First-principles data

2×1-reconstructed Si<sub>0.5</sub>Ge<sub>0.5</sub>(100) with one H on each dimer atom, modified by adding O at 13.1 per nm², recoil ejection of SiO from the surface, kick along the outward normal to the group SiO as a whole with ligands that it shared with its neighbours, which has 3 Si-O and 1 O-Si bonds to the surface and whose Si lies 4.83 Å below the highest atom, 1.22 nm² cell at 0 K, one trajectory after a recoil of 22.4 eV by r2SCAN molecular dynamics → net restoring force F acting on the recoiling SiO at 224.56 fs 0.03 eV/Å